Computed values

the Σ43 (556)[1-10] symmetric tilt grain boundary in bcc Mo was studied in GGA-PBEsol (remark: not checked against measurements), where its work of separation, W_sep equals 4.71 J m⁻².
Within r2SCAN+rVV10, the band of the Si-H stretch of SiH2 bonded to C and Cl (2 modes per cell) at the reacting site after the step SiH2Cl2(g) → SiH2Cl* + Cl* (at the two atoms of one dimer (bare Si and bare C)) on otherwise hydrogen-saturated 2×1 silicon (001) surface (simulation cell of 2.4 nm²) (remark: the product may have lower forms) is found to have an avg. bond length (stretching bonds) of 1.487 Å and a bond-parallel Cartesian force constant k_∥ between the two bonded atoms of 16.0 eV/Å².